{"compound": "Ga₂GeO₅", "space_group": "No. 58", "system": "at p = 20 GPa", "method": "DFT (r2SCAN)", "longest center-to-vertex distance in the Ga coordination polyhedron [Å]": 1.991, "volumetric strain [%]": -11.15}
{"compound": "GaPt₃Y₄", "space_group": "No. 25", "system": "ε_biax = +1% in the (001) plane", "method": "DFT (r2SCAN)", "longest center-to-vertex distance in the Ga coordination polyhedron [Å]": 3.086, "εzz (z normal to the (001) plane) [%]": -1.063}
{"compound": "Al₅GaIn₂S₄Te₄", "space_group": "No. 8", "system": "ε_biax = +3.6% in the (100) plane", "method": "HSE06+D3", "longest center-to-vertex distance in the Ga coordination polyhedron [Å]": 2.546, "εzz (z normal to the (100) plane) [%]": -2.836}